DFT results

1. Ca3ScNi8 (space group R3m, No. 160): DFT (r2SCAN) magnetic moment 0.11 μ_B/atom
2. CsCu2TcCl8 (space group C2/m, No. 12): r2SCAN+U+rVV10 magnetic moment 0.17 μ_B/atom
3. MnF2 (space group Fm-3m, No. 225): r2SCAN+U magnetic moment 0.00 μ_B/atom
4. NiPd2 (space group C2/m, No. 12): DFT (r2SCAN) magnetic moment 0.53 μ_B/atom
5. Rb2LiFeCl6 (space group Fm-3m, No. 225): r2SCAN+U magnetic moment 0.00 μ_B/atom
6. U3NpOs2 (space group Cm, No. 8): DFT (r2SCAN) magnetic moment 0.00 μ_B/atom
7. Tl4MoF7 (space group C2/m, No. 12): r2SCAN+U magnetic moment 0.00 μ_B/atom
8. CoBr3 (space group C2/m, No. 12): r2SCAN+U+rVV10 magnetic moment 0.50 μ_B/atom
9. La2Cu3 (space group Cmcm, No. 63): DFT (r2SCAN) magnetic moment 0.05 μ_B/atom
10. Ba8In3 (space group P-1): DFT (r2SCAN) magnetic moment 0.09 μ_B/atom
11. EuPd2Sn2 (space group P4/nmm): DFT (r2SCAN) magnetic moment 0.00 μ_B/atom
12. Ag2BiMnS4 (space group Pmn21, No. 31): DFT (r2SCAN) magnetic moment 0.50 μ_B/atom
13. CoRhSi (space group Cmcm): DFT (r2SCAN) magnetic moment 0.00 μ_B/atom
14. C11H9ClCuN9 (space group P21/m, No. 11): r2SCAN+rVV10 magnetic moment 0.00 μ_B/atom
15. BaCu2Ge2O7 (space group Pnma, No. 62): r2SCAN+U magnetic moment 0.00 μ_B/atom
16. YScCr2B8 (space group Pmc21): DFT (r2SCAN) magnetic moment 0.00 μ_B/atom
17. Y3In (space group P63/mmc, No. 194): DFT (r2SCAN) magnetic moment 0.45 μ_B/atom
18. CrRu4Al3 (space group I4/mmm): DFT (r2SCAN) magnetic moment 0.00 μ_B/atom
19. Tl2V5O13 (space group I4mm, No. 107): r2SCAN+U magnetic moment 0.00 μ_B/atom
20. NbV3(PO4)6 (space group P1, No. 1): r2SCAN+U magnetic moment 0.06 μ_B/atom
21. Y3Se (space group P-6m2, No. 187): r2SCAN+rVV10 magnetic moment 0.00 μ_B/atom
22. Fe2Co3Pt (space group P-1, No. 2): DFT (r2SCAN) magnetic moment 1.97 μ_B/atom
23. Co2As2O7 (space group Cm, No. 8): r2SCAN+U magnetic moment 0.00 μ_B/atom
24. Cu3TiO4 (space group Pnnm): r2SCAN+U magnetic moment 0.00 μ_B/atom
25. Mn2TiSb (space group Fm-3m): DFT (r2SCAN) magnetic moment 1.27 μ_B/atom
26. Mn(VO)2(PO4)2·4H2O (space group I4/m, No. 87): r2SCAN+U magnetic moment 0.00 μ_B/atom
27. Rb3NaPd2As2 (space group Pm, No. 6): r2SCAN+rVV10 magnetic moment 0.06 μ_B/atom
28. CeY3N4 (space group Cmmm, No. 65): DFT (r2SCAN) magnetic moment 0.00 μ_B/atom
29. Li2MnZr6Cl15 (space group I4/mmm, No. 139): DFT (r2SCAN) magnetic moment 0.00 μ_B/atom
30. MnRhGa (space group P63/mmc, No. 194): DFT (r2SCAN) magnetic moment 1.29 μ_B/atom
31. Cs2Fe(SO4)2·2H2O (space group P-1, No. 2): r2SCAN+U magnetic moment 0.00 μ_B/atom
32. KCuCrSe3 (space group P21/m, No. 11): DFT (r2SCAN) magnetic moment 0.42 μ_B/atom